First-principles data

## substitutional Zn on an Si site near the amorphous SiO2/amorphous InGaZnO4 interface, 1.1 Å into the amorphous SiO2 from interface 1, at a site bonded to 4 O
HISS results
remark: one site in one model; includes a wider rearrangement of the stack; involves a charge at which the stack's own anions bond to each other; not converged with the cell's size; the same calculation in HSE06 missed its lab check
thermodynamic charge-state transition energy (+1/0) measured from the valence band top of amorphous InGaZnO4: 0.89 eV
thermodynamic charge-state transition energy (0/-2) measured from the valence band top of amorphous InGaZnO4: 1.77 eV

## substitutional N on an O site near the amorphous Al2O3/amorphous InGaZnO4 interface, 2.7 Å into the amorphous Al2O3 from interface 1
DFT-r2SCAN results
remark: one site in one model; includes a wider rearrangement of the stack; an unsure charge correction; its depth differs with its charge; the same calculation in HSE06 missed its lab check
thermodynamic charge-state transition energy (+5/+4) measured from the valence band top of amorphous InGaZnO4: 0.75 eV
thermodynamic charge-state transition energy (+4/-1) measured from the valence band top of amorphous InGaZnO4: 0.97 eV

## substitutional Fe on an Ga site with added H near the amorphous HfO2/amorphous InGaZnO4 interface, 2.9 Å into the amorphous InGaZnO4 from interface 1
DFT-HSE06 results
remark: one site in one model; one charge is only metastable; the glass itself may hold the carrier; not checked against measurements
thermodynamic charge-state transition energy (+1/0) measured from the valence band top of amorphous InGaZnO4: 2.88 eV